Calculated properties

With PBE0-D3(BJ)//ωB97X-D3(BJ), we obtain for electron-impact cracking of SiCl2(CO) gas to SiCl(CO)⁺ + Cl + 2e⁻ (remark: not checked against measurements) a thermochemical threshold energy at 0 K of 11.35 eV.
With PBE0-D3(BJ)//ωB97X-D3(BJ), we obtain for the gas-phase ion-pair formation e⁻ + Me2C=CH2 → CH3C(CH2)2⁺ + H⁻ + e⁻ (parent molecule: isobutene) (remark: not checked against measurements) a thermochemical threshold energy at 0 K of 10.95 eV.